Computed values

C at the coincidence interface of Rh(111) with bcc Ta(110), one solute atom per 0.75 nm², matched at 6:5 surface cells, rotated by 19.5°, Ta strained by -0.4% and -2.4%
functional: GGA-PBEsol
remark: the same calculation in r2SCAN missed its lab check; an idealized interface, with no sites tried inside the Ta; the conductor would break within itself first
effect of solute on work of separation, per solute atom, Rice-Wang (positive = cohesion-enhancing, negative = embrittling), Rh-side fracture surface carrying the solute: 0.19 eV

tantalum atom in place of scandium at the Σ5 [001](210) symmetric tilt grain boundary in L12 Al3Sc, areal solute density 1/1.12 nm⁻²
functional: r²SCAN
remark: not checked against measurements
free-surface minus interface segregation energy per solute atom (Rice-Wang, negative = embrittling), with the most stable site on either fracture surface: -0.22 eV
solute-induced change in work of separation, with the solute at its most stable site on either fracture surface: -0.03 J/m²
free-surface segregation energy ΔE_seg^FS in Al3Sc, relative to the solute on a substitutional bulk site, for the most stable site on either fracture surface (negative = segregation favored): -0.36 eV

C at the coincidence interface of Ir(111) with β-Si3N4(0001), one solute atom per 1.60 nm², matched at 25:3 surface cells, rotated by 30°, Si3N4 strained by 3.2% and 3.2%
functional: RPBE
remark: the same calculation in r2SCAN missed its lab check; an idealized interface, with no sites tried inside the Si3N4; includes a transfer of charge that parted faces wouldn't have
free-surface minus interface segregation energy per solute atom (Rice-Wang, negative = embrittling), with the solute on the Si3N4 fracture surface: 1.07 eV

cobalt at the Σ5 (210)[001] symmetric tilt grain boundary in fcc copper, areal solute density 1/0.86 nm⁻²
functional: RPBE
remark: only its sign in r2SCAN was checked against measurements
free-surface minus interface segregation energy per solute atom (Rice-Wang, negative = embrittling), with the most stable site on either fracture surface: -0.14 eV

Zn at the Σ5 (001) twist grain boundary in bcc Mo, one solute atom per 0.99 nm²
functional: RPBE
remark: only its sign in r2SCAN was checked against measurements
free-surface minus interface segregation energy per solute atom (Rice-Wang, negative = embrittling), with the most stable site on either fracture surface: -1.25 eV

Mo at the (20-21)[1-210] symmetric tilt grain boundary in hcp Ru, one solute atom per 0.72 nm²
functional: r²SCAN
remark: only its sign was checked against measurements; the host has moments that may be an artifact
Rice-Wang strengthening energy per solute atom (positive = strengthening, negative = embrittling), solute left at its as-cleaved site: 0.14 eV
solute-induced change in work of separation, without solute migration to a more stable surface site: 0.03 J/m²

Pd segregated to the coincidence interface between Mo(001) and TiN(001), solute coverage 1 atom per 0.79 nm², 8:9 coincidence cell, 45° rotation, TiN strained -0.7% and -0.7%
functional: r²SCAN
remark: this method missed its lab check; an idealized interface, with no sites tried inside the TiN
free-surface minus interface segregation energy per solute atom (Rice-Wang, negative = embrittling), with the solute on the TiN fracture surface: 3.30 eV
solute-induced change in the work of separation per unit area, with the solute left on the TiN fracture surface: 0.67 J/m²

P substituting for Ti at the coincidence interface of C54 TiSi2(001) with Si-terminated 3C-SiC(111), one solute in every 0.59 nm², 3:7 surface cells coincident, 10.7° twist, SiC lattice strained by 1.6% and 1%, axes ordered from a (shortest) to c (longest)
functional: r²SCAN
remark: this method missed its lab check; an idealized interface, with no sites tried inside the SiC; the two sides sheared, so it depends on the coverage; includes a transfer of charge that parted faces wouldn't have
free-surface minus interface segregation energy per solute atom (Rice-Wang, negative = embrittling), with the solute on the SiC fracture surface: -2.11 eV
solute-induced change in the work of separation per unit area, with the solute left on the SiC fracture surface: -0.57 J/m²

substitutional S on the Ru site at the RuAl(110)/Ti(0001) coincidence interface, 1.26 nm² of interface per solute atom, supercell with 10:18 surface cells, rotation angle 5.3°, in-plane strains in Ti of -2.2% and -4.2%
functional: RPBE
remark: the same calculation in r2SCAN missed its lab check; an idealized interface, with no sites tried inside the Ti; the conductor would break within itself first
free-surface minus interface segregation energy per solute atom (Rice-Wang, negative = embrittling), with the solute on the RuAl fracture surface: -1.58 eV

Th at the coincidence boundary between Ir (111) and TiN (001), solute coverage 1 atom per 1.02 nm², 16:11 coincidence cell, 4.3° rotation, TiN strained 3.6% and 0.3%
functional: RPBE
remark: the same calculation in r2SCAN missed its lab check; an idealized interface, with no sites tried inside the TiN
free-surface minus interface segregation energy per solute atom (Rice-Wang, negative = embrittling), with the solute on the TiN fracture surface: 3.32 eV

P substituting for Si at the (211) twin boundary in C11b MoSi2, areal solute density 1/0.85 nm⁻²
functional: r²SCAN
remark: not checked against measurements
free-surface minus interface segregation energy per solute atom (Rice-Wang, negative = embrittling), with the most stable site on either fracture surface: -0.84 eV
solute-induced change in work of separation, with the solute at its most stable site on either fracture surface: -0.16 J/m²
free-surface segregation energy ΔE_seg^FS in MoSi2, relative to the solute on a substitutional bulk site, for the most stable site on either fracture surface (negative = segregation favored): -1.25 eV

interstitial O at the metastable form of the coincidence interface of tetragonal MoSi2(110) with O-terminated α-quartz SiO2(0001), one solute atom per 1.59 nm², matched at 9:7 surface cells, rotated by 19°, SiO2 strained by 4.4% and 4%
functional: RPBE
remark: the same calculation in r2SCAN missed its lab check; an idealized interface, with no sites tried inside the SiO2; the partner has distorted; the clean interface may be only metastable; the conductor would break within itself first; the fracture surfaces are metastable; the bare oxygen-rich face may have a lower form
free-surface minus interface segregation energy per solute atom (Rice-Wang, negative = embrittling), with the solute on the MoSi2 fracture surface: 0.71 eV

C on the Si site at the (131) twin boundary in C54 TiSi2, A = 0.73 nm² per solute, unit cell set with c > b > a
functional: GGA-PBEsol
remark: not checked against measurements
free-surface minus interface segregation energy per solute atom (Rice-Wang, negative = embrittling), with the most stable site on either fracture surface: -0.38 eV

C substituting for Si at the (114)[1-10] symmetric tilt grain boundary in C11b WSi2, one solute atom per 0.82 nm²
functional: r²SCAN
remark: not checked against measurements
free-surface minus interface segregation energy per solute atom (Rice-Wang, negative = embrittling), with the most stable site on either fracture surface: -0.61 eV
solute-induced change in work of separation, with the solute at its most stable site on either fracture surface: -0.12 J/m²
free-surface segregation energy ΔE_seg^FS in WSi2, relative to the solute on a substitutional bulk site, for the most stable site on either fracture surface (negative = segregation favored): -3.14 eV

tungsten at the coincidence-lattice interface of ruthenium (0001) with the nitrogen-terminated (111) face of TiN, solute coverage 1 atom per 1.01 nm², 16:13 coincidence cell, 13.9° rotation, TiN strained 0.3% and 0.3%
functional: r²SCAN
remark: this method missed its lab check; an idealized interface, with no sites tried inside the TiN
effect of solute on work of separation, per solute atom, Rice-Wang (positive = cohesion-enhancing, negative = embrittling), Ru-side fracture surface carrying the solute: 0.44 eV
solute-induced change in work of separation, with the solute on the Ru side after fracture: 0.07 J/m²

Cl_Mo substitutional defect at the coincidence-site interface of tetragonal-phase MoSi2(110) and Ta-terminated WC-structured TaN(0001), solute coverage 1 atom per 0.71 nm², 4:9 coincidence cell, 0.1° rotation, TaN strained 2.8% and 2.5%
functional: GGA-PBEsol
remark: the same calculation in r2SCAN missed its lab check; an idealized interface, with no sites tried inside the TaN; the conductor would break within itself first
free-surface minus interface segregation energy per solute atom (Rice-Wang, negative = embrittling), with the solute on the MoSi2 fracture surface: -3.43 eV